## FePtPdNi (P2/m)
r2SCAN+rVV10 results
theoretical band gap: 0.00 eV

## CuPt-ordered InGaP2 (R3m), +1.5% uniaxial strain along [0001]
WC results
mean electron effective mass: 0.07 m_e
expt.: InGaP2 (partially ordered, R3m): electron mass = 0.08 m_e (film, from linear shift of interface free-electron to acceptor line in GaAs/InGaP2 heterostructure, magneto-photoluminescence)

## Li₂TaNbO₆ (R3), uniaxial strain ∥ [0001]: -2.25%
DFT (PBEsol) results
theoretical smallest direct gap: 3.575 eV

## GeSiSb₂Cl₂ (Pmm2), fixed GeSiBi₂Cl₂ cell
optB86b-vdW results
density of states within about 0.2 eV of the Fermi level: 0.361 states/eV per atom